orthorhombic S4 Sc2 Sr1 (Pnma), valence-band holes by HSE06 + spin-orbit coupling → highest power factor over relaxation time (with a coefficient of at least 100 microvolt per K, 300 K) 4.8 ×10¹⁰ W/(m K² s)
tetragonal ZnGa₂S₄ (zinc thiogallate) (P4̄2m), mobile electrons by r²SCAN + spin-orbit coupling → highest power factor over relaxation time (300 K) 4.2 ×10¹⁰ W/(m K² s), highest power factor over relaxation time (600 K) 16 ×10¹⁰ W/(m K² s), highest power factor over relaxation time (900 K) 35 ×10¹⁰ W/(m K² s)
rhombohedral As2 Ba1 Ga2 O7 (R32), mobile electrons by HSE06 + spin-orbit coupling → highest power factor over relaxation time (300 K) 14 ×10¹⁰ W/(m K² s), highest power factor over relaxation time (600 K) 23 ×10¹⁰ W/(m K² s), highest power factor over relaxation time (900 K) 26 ×10¹⁰ W/(m K² s)
tetragonal Ag1 Cu1 Si1 Te4 Zn1 (I4̄), valence-band holes by r²SCAN + spin-orbit coupling (remark: The undoped crystal's own electrons and holes change the coefficient by 10 μV/K or more up to 10¹⁹ per cm³ at 600 K and up to 10¹⁹ at 900 K, and the second set's often at heavier doping and lower temperature too. Those values, of which some even have their sign reversed, hang on the gap, and on giving electrons and holes the same relaxation time. r2SCAN usually makes a gap too narrow. HSE06 gives these bands a gap of 0.79 eV) → highest power factor over relaxation time (with a coefficient of at least 100 microvolt per K, 300 K) 5.1 ×10¹⁰ W/(m K² s), highest power factor over relaxation time (with a coefficient of at least 100 microvolt per K, 600 K) 19 ×10¹⁰ W/(m K² s)
triclinic Mo2 Ru1 Se4 (P1̄), valence-band holes by HSE06 + spin-orbit coupling → highest power factor over relaxation time (with a coefficient of at least 100 microvolt per K, 300 K) 3.6 ×10¹⁰ W/(m K² s), highest power factor over relaxation time (with a coefficient of at least 100 microvolt per K, 600 K) 12 ×10¹⁰ W/(m K² s)
AlTe (P63/mmc), electrons by r²SCAN + spin-orbit coupling (remark: The undoped crystal's own electrons and holes change the coefficient by 10 μV/K or more up to 10¹⁸ per cm³ at 900 K, and the second set's often at heavier doping and lower temperature too. Those values hang on the gap, and on giving electrons and holes the same relaxation time. r2SCAN usually makes a gap too narrow. HSE06 gives these bands a gap of 1.38 eV) → highest power factor over relaxation time (300 K) 20 ×10¹⁰ W/(m K² s), highest power factor over relaxation time (600 K) 47 ×10¹⁰ W/(m K² s), highest power factor over relaxation time (900 K) 73 ×10¹⁰ W/(m K² s)
orthorhombic As1 Mg1 P1 Si1 (I2₁2₁2₁), valence-band holes by r²SCAN + spin-orbit coupling → highest power factor over relaxation time (300 K) 22 ×10¹⁰ W/(m K² s), highest power factor over relaxation time (600 K) 46 ×10¹⁰ W/(m K² s), highest power factor over relaxation time (900 K) 58 ×10¹⁰ W/(m K² s)
K2Na(NH2)3 (P42/m), holes by r²SCAN + spin-orbit coupling (remark: The holes are so heavy that they may hop rather than move in bands, which the calculation assumes) → highest power factor over relaxation time (300 K) 3.1 ×10¹⁰ W/(m K² s), highest power factor over relaxation time (600 K) 4.0 ×10¹⁰ W/(m K² s), highest power factor over relaxation time (900 K) 4.2 ×10¹⁰ W/(m K² s)
kesterite-type CZTSe, valence-band holes by r²SCAN + spin-orbit coupling (remark: The undoped crystal's own electrons and holes change the coefficient by 10 μV/K or more up to 10¹⁹ per cm³ at 300 K, up to 10²⁰ at 600 K and up to 10²⁰ at 900 K, and the second set's often at heavier doping and lower temperature too. Those values, of which some even have their sign reversed, hang on the gap, and on giving electrons and holes the same relaxation time. r2SCAN usually makes a gap too narrow. HSE06 gives these bands a gap of 0.75 eV) → highest power factor over relaxation time (with a coefficient of at least 100 microvolt per K, 300 K) 13 ×10¹⁰ W/(m K² s)
hexagonal Au1 Sn1 Y1 (P6₃mc), valence-band holes by HSE06 + spin-orbit coupling → highest power factor over relaxation time (300 K) 0.66 ×10¹⁰ W/(m K² s), highest power factor over relaxation time (600 K) 1.7 ×10¹⁰ W/(m K² s), highest power factor over relaxation time (900 K) 3.5 ×10¹⁰ W/(m K² s)
cubic B6 O13 Zn4 (I4̄3m), mobile electrons by r²SCAN + spin-orbit coupling → highest power factor over relaxation time (300 K) 3.2 ×10¹⁰ W/(m K² s), highest power factor over relaxation time (600 K) 8.3 ×10¹⁰ W/(m K² s), highest power factor over relaxation time (900 K) 14 ×10¹⁰ W/(m K² s)
cubic Al1 Fe1 Hf1 Ir1 (F4̄3m), mobile electrons by HSE06 + spin-orbit coupling → highest power factor over relaxation time (300 K) 47 ×10¹⁰ W/(m K² s), highest power factor over relaxation time (600 K) 90 ×10¹⁰ W/(m K² s), highest power factor over relaxation time (900 K) 120 ×10¹⁰ W/(m K² s)
hexagonal CuSCN (copper(I) thiocyanate) (P6₃mc), mobile electrons by HSE06 + spin-orbit coupling → highest power factor over relaxation time (300 K) 27 ×10¹⁰ W/(m K² s), highest power factor over relaxation time (600 K) 57 ×10¹⁰ W/(m K² s), highest power factor over relaxation time (900 K) 83 ×10¹⁰ W/(m K² s)
AgBS2 (I-42d), holes by r²SCAN + spin-orbit coupling → highest power factor over relaxation time (300 K) 28 ×10¹⁰ W/(m K² s), highest power factor over relaxation time (600 K) 69 ×10¹⁰ W/(m K² s), highest power factor over relaxation time (900 K) 95 ×10¹⁰ W/(m K² s)
Ca2Al2O5 (Ima2), electrons by r²SCAN + spin-orbit coupling → highest power factor over relaxation time (300 K) 2.8 ×10¹⁰ W/(m K² s), highest power factor over relaxation time (600 K) 7.7 ×10¹⁰ W/(m K² s), highest power factor over relaxation time (900 K) 13 ×10¹⁰ W/(m K² s)
Mg3PN (P4/mbm), electrons by r²SCAN + spin-orbit coupling → highest power factor over relaxation time (300 K) 7.0 ×10¹⁰ W/(m K² s), highest power factor over relaxation time (600 K) 26 ×10¹⁰ W/(m K² s), highest power factor over relaxation time (900 K) 54 ×10¹⁰ W/(m K² s)